crystal & system & functional & remark & surface density of contacts between the film's O and the electrode's Ru [per nm²] & shortest distance from a film oxygen atom to an electrode ruthenium atom [Å] & average length of interfacial contacts between O atoms of the film and Ru atoms of the electrode [Å] & surface density of contacts between the film's Zr and the electrode's Ru [per nm²] & shortest distance from a film zirconium atom to an electrode ruthenium atom [Å] & average length of interfacial contacts between Zr atoms of the film and Ru atoms of the electrode [Å] \\
\hline
Ru/o-Hf0.5Zr0.5O2/Ru stack in short circuit ((111)-oriented Pca2_1 film, (0001)-oriented metal) & 6 cation planes thick, ordered alloy, hcp Ru strained to fit the film, abrupt single-domain model, polarization counted from cubic fluorite, with Si in place of all the outermost cations at its top interface, polarized toward the top interface, at the interface that the polarization points away from & r2SCAN+rVV10 & not checked against measurements; the film became distorted at an interface & 11.0 & 1.98 & 2.18 & 17.7 & 2.96 & 3.45 \\